{"compound": "amorphous Si3N4, surface groups: 4.3 NH2/nm² + 4.3 NH/nm²", "system": "reaction pyrrole → NC4H4* + H* (by N-H scission, opening one of the surface's Si-N bonds), 1.16 nm² cell, gas at 10 Pa", "method": "transition-state theory on rev-vdW-DF2//r2SCAN+rVV10", "remark": "this method missed its lab check on sticking probabilities; a lower path may exist; its edge-sharing tetrahedra may be unusually reactive; one patch of a glass that a learned potential made; the slab has a lower form", "kB T² d ln k/dT for the reaction from the adsorbed state at 250 °C [eV]": 1.40, "log k (base 10, k in s⁻¹) for the surface reaction from the adsorbed state at 250 °C": -0.8, "base-10 logarithm of the reverse rate coefficient in s⁻¹ at 250 °C": 1.4, "log₁₀ of the forward reaction rate per surface site (s⁻¹) at 250 °C, back reaction ignored": -6.7}